Within r²SCAN, CsTl2CrTe3 (#1) is found to have a mass density of 6.28 g cm⁻³, an energy relative to competing phases of 33 meV atom⁻¹ and a cohesive energy of 2.75 eV atom⁻¹.
NpGa6 (#125) was studied in the free ion's multiplets, where its μ_eff (free f ion, 300 K) equals 2.9 μ_B.
Within r²SCAN, ScCoAl5 (#123) is found to have a calculated VBM–CBM gap of 0.0 eV.
Within r²SCAN, elpasolite Rb2NaFeF6 is found to have a formation energy from the elements of -3.0 eV atom⁻¹.